| Compound | Symmetry | System | Functional | Result |
|---|---|---|---|---|
| NiAs-type palladium monotelluride | - | - | Eliashberg theory (on r²SCAN's linear response, with PBEsol's spin-orbit correction) | coherence length ξ of the defect-free superconductor from r2SCAN, with any correction for spin-orbit interaction 102 nm; λ⟨ω²⟩ (r2SCAN, with any SOC correction) 96 meV²; logarithmically averaged phonon energy ħω_log 9.3 meV |
| Sn2Se3 | P-3m1 | - | Eliashberg theory (on r²SCAN's linear response, with PBEsol's spin-orbit correction) | coherence length ξ of the defect-free superconductor from r2SCAN, with any correction for spin-orbit interaction 131 nm; λ⟨ω²⟩ (r2SCAN, with any SOC correction) 81 meV²; logarithmic moment ω_log of the Eliashberg spectral function at the r2SCAN level, after any spin-orbit correction 8.2 meV |
| tantalum vanadium silicide Ta₂V₃Si | P6₃/mmc | - | Eliashberg theory (on r²SCAN's linear response, with PBEsol's spin-orbit correction) | coherence length ξ of the defect-free superconductor from r2SCAN, with any correction for spin-orbit interaction 18 nm; λ⟨ω²⟩ (r2SCAN, with any SOC correction) 477 meV²; logarithmically averaged phonon energy ħω_log 19.3 meV |
| Hf4ZrN4 | I4/m | - | Eliashberg theory (on r²SCAN's linear response, with PBEsol's spin-orbit correction) | coherence length ξ of the defect-free superconductor from r2SCAN, with any correction for spin-orbit interaction 54 nm; λ⟨ω²⟩ (r2SCAN, with any SOC correction) 955 meV²; logarithmically averaged phonon energy ħω_log 22.8 meV |
| silver tin diselenide (AgSnSe₂) | I4₁/amd | spin-orbit: if heavy | Eliashberg theory (on r²SCAN's linear response, with PBEsol's spin-orbit correction) | coherence length ξ of the defect-free superconductor from r2SCAN, with any correction for spin-orbit interaction 304 nm; superconducting gap variation across the Fermi surface (r2SCAN, SOC-corrected where applicable) 80 %; λ⟨ω²⟩ (r2SCAN, with any SOC correction) 84 meV² |